Crystal	Symmetry	Case	Theory	Remark	Result	expt.
HfWRuC	P-6m2, hexagonal	neutral V_Ru (next to 6 Hf and 6 Ru), 32 atoms/cell	vdW-DF-C09	-	DOS within ~0.4 eV of E_F 0.572 states/eV per atom	-
Sr₂Rh₂GeSi	P4mm, tetragonal	neutral V_Rh, 24 atoms/cell	optB88-vdW	-	DOS within ~0.4 eV of E_F 0.600 states/eV per atom	-
Ti₅Sn₃	P6₃/mcm, hexagonal	-	r2SCAN+SOC	-	DOS within ~0.4 eV of E_F 0.837 states/eV per atom	-
hcp Y	P63/mmc	Zr substituting for Y, 1 in 36	HSE06	-	DOS within ~0.4 eV of E_F 1.392 states/eV per atom	-
CoFe	R-3m	-	r2SCAN-L	-	DOS within ~0.4 eV of E_F 0.689 states/eV per atom; spin polarization near the Fermi level -61.25 %; largest single-site spin moment (m_max) 2.812 μ_B	Fe0.5Co0.5 (alloy): ordered moment = 2.9 μB (for Fe, neutron diffraction)
BaMo₆Te₈	R-3, rhombohedral	-	HSE12s	doubtful: the average over energy may be far from the value at the Fermi level itself, and can even change the other way	DOS within ~0.4 eV of E_F 0.292 states/eV per atom	-
BaPtBi	P-6m2	neutral Pt-on-Bi antisite, 24-atom cell	PBEsol	-	DOS within ~0.4 eV of E_F 0.645 states/eV per atom	-
Ti₃Pt	Pm-3n, cubic	Cd_Ti, 8.33% Cd doping	HSE12	-	DOS within ~0.4 eV of E_F 0.609 states/eV per atom	-
AgZnGa	I4mm, tetragonal	In_Zn, on 1 of 9 sublattice sites	HSE06	-	DOS within ~0.4 eV of E_F 0.218 states/eV per atom	-
FeCo4Pd3B8	P1	-	r2SCAN	-	DOS within ~0.4 eV of E_F 0.356 states/eV per atom	-
Ba₄SrB₃N₆	Im-3m, cubic	Cs_Ba, on 1 of 8 sublattice sites	HSE06	-	DOS within ~0.4 eV of E_F 0.344 states/eV per atom	-
HfNi₃Ge₂	P6₃/mmc, hexagonal	neutral Hf_Ni (14-fold site), 36 atoms/cell	BEEF-vdW	-	DOS within ~0.4 eV of E_F 0.589 states/eV per atom	-
ordered Ba₀.₅Sr₀.₅Mg₂	F-43m, cubic	-	HSE06	-	DOS within ~0.4 eV of E_F 0.716 states/eV per atom	-
MgPt₂In	I4/mmm, tetragonal	neutral V_Mg, 32 atoms/cell	PBEsol	-	DOS within ~0.4 eV of E_F 0.265 states/eV per atom	-
TiTaCo2Al4	Pmm2	-	HSEsol+SOC	-	DOS within ~0.4 eV of E_F 0.265 states/eV per atom	-
Fe₅AgPt₃Ni	Pmm2, orthorhombic	-	HISS	-	DOS within ~0.4 eV of E_F 0.281 states/eV per atom; spin polarization near the Fermi level -36.69 %; largest single-site spin moment (m_max) 3.534 μ_B	-
sudovikovite (PtSe₂)	-	-	PBEsol	-	DOS within ~0.4 eV of E_F 0.251 states/eV per atom	-
Ag₂Zn₅Al	I4/mmm, tetragonal	In_Zn (next to 4 Ag, 2 Al and 6 Zn), on 1 of 20 sublattice sites	OFR2	-	DOS within ~0.4 eV of E_F 0.301 states/eV per atom	-
τ-MnAl	P4/mmm	-	LAK	-	DOS within ~0.4 eV of E_F 0.570 states/eV per atom; spin polarization near the Fermi level -48.30 %; largest single-site spin moment (m_max) 3.567 μ_B	MnAl (τ, P4/mmm): ordered moment = 1.94 μB (for Mn)
YCuP	I4₁md, tetragonal	Lu_Y, on 1 of 10 sublattice sites	vdW-DF2	-	DOS within ~0.4 eV of E_F 0.420 states/eV per atom	-
WIr₇	Fm-3m, cubic	neutral V_Ir (next to 10 Ir and 2 W), 32 atoms/cell	PBEsol	-	DOS within ~0.4 eV of E_F 0.764 states/eV per atom	-
W2N3	Cm	-	HSE06	doubtful: the average over energy may be far from the value at the Fermi level itself, and can even change the other way	DOS within ~0.4 eV of E_F 0.044 states/eV per atom	-
D019 Fe3Ga	P63/mmc	Pt substituting for Fe, 16.7% Pt	r2SCAN+rVV10	-	DOS within ~0.4 eV of E_F 0.553 states/eV per atom; spin polarization near the Fermi level -40.15 %; net spin magnetization integrated over the cell 13.12 μ_B; largest single-site spin moment (m_max) 2.799 μ_B	-
Fe2O3	R-3c	-	BEEF-vdW	doubtful: the run may have ended in a false, metastable or unconverged electronic or spin state	DOS within ~0.4 eV of E_F 0.756 states/eV per atom; spin polarization near the Fermi level -82.75 %; largest single-site spin moment (m_max) 0.948 μ_B	ordered moment = 5 μB (α, corundum, for Fe, approximate, neutron diffraction)